| Formula | Symmetry | System | Theory | Remark | Result |
|---|---|---|---|---|---|
| Hf3PbO8 | Immm | - | r²SCAN | - | mean atomic volume 12.9 Å3/atom |
| MnFe2Si | Fm-3m | (110) in-plane biaxial strain of +1.6%, no out-of-plane cell relaxation | PBEsol | - | min. optical phonon freq. at Γ (imag. as negative) 230.5 cm^-1 |
| CaGaAlSe2S2 | P21 | -0.8% biaxial strain in the (010) plane | r²SCAN | doubtful: two programs disagree under PBEsol | b 7.679 Å; shortest Ga nearest-neighbour distance 2.271 Å; (010) out-of-plane strain 0.413 % |
| Cs2KIrH6 | Fm-3m | - | MACE-MPA-0 (machine-learned potential) | - | formation enthalpy -0.39 eV atom⁻¹ |
| MnNbVO6 | P1 | cell parameters taken from CuNbVO6 | PBEsol | without LO-TO splitting | highest optical phonon frequency at Γ 840 cm^-1 |
| ordered Mg0.5Cd0.5SnP2 | I-4 | - | PET-OMat-S (machine-learned potential) | - | elastic stiffness coefficient c44 40.19 GPa; ν (Hill average) 0.276; polycrystalline longitudinal sound velocity 4.856 km s⁻¹; aggregate shear-wave velocity V_S 2.701 km s⁻¹; elastic Debye temperature θ_D 302.9 K |
| ordered In0.4Ga0.6P0.8Sb0.2 | R3m | - | r²SCAN | - | unit-cell edge length a 4.082 Å; c-axis lattice parameter 50.14 Å; ρ 4.712 g/cm3; avg. NN distance r_NN 2.440 Å; shortest In nearest-neighbour distance 2.524 Å; longest center-to-vertex distance in the In coordination polyhedron 2.562 Å |
| Hf2SnS2Se4 | P3m1 | - | HSE06+D3(BJ) | - | electron effective mass 0.41 m_0 |
| TiCoSi | P4/nmm | at 5 GPa | r2SCAN+rVV10 | - | density of states within about 0.2 eV of the Fermi energy 0.725 states/eV per atom |
| orthorhombic silicon disulfide | - | - | PET-OMAD-S+D3(BJ) (machine-learned potential) | - | min. optical phonon freq. at Γ (imag. as negative) 90.80 cm^-1 |
| MgCoGe | P4/nmm | - | HISS | - | calculated energy gap 0.00 eV |
| CsRbK2MgAs2 | R3m | - | BLYP | - | electron effective mass 0.23 m_0 |